First-principles data

Formula	Case	Theory	Remark	log10[k(250 °C)/s⁻¹] for the adsorbed precursor state reacting
amorphous SiO2 with 4.1×10¹⁴ OH/cm²	reaction [C4H12NSi]* + Mo(cht)(CO)3 → [C4H12NSi]Mo(cht)(CO)2* + CO (Mo(cht)(CO)3 = tricarbonyl(cycloheptatriene)molybdenum) at a full inhibitor layer of bis(dimethylamino)dimethylsilane (bound by SiMe2(NMe2)2 + H* → SiC4H12N* + C2H7N; 2.1 per nm²), less one molecule per cell,, lateral cell area 1.45 nm², under 10 Pa of gas	transition-state theory on HSE06-D3(BJ)//r2SCAN+rVV10	not checked against measurements; a lower path may exist; from a constrained structure, not a true saddle; one patch of a glass that a learned potential made; the constraint may raise the top; the reference layer relaxed to a lower form; the slab has a lower form; with estimated vibrations	-6.9